First-principles data

At the r2SCAN ΔSCF level, a Ga atom (with a share of the trapped electrons; neighbours O at 1.85, 1.88 and 1.96 Å; nearest metal In at 2.64 Å; 2.63 Å from the defect) at interstitial H (charge -1; as a hydroxyl; nearest metals Ga at 2.4 Å, Zn at 2.6 Å, Ga at 2.6 Å, In at 2.7 Å and In at 2.9 Å) in amorphous InGaZnO4 generated with a cooling rate of 3 K/ps (remark: not checked against measurements; a learned potential made the glass; metals trap two of the electrons, and in HSE06 such forms are almost never as stable as charge +1; includes a lasting rearrangement of the glass; without the cell's charged background, about 0.2 eV higher per unit of positive charge) shows a ΔBE(Ga 2p) relative to the Ga mean in the defect-free film of -0.40 eV.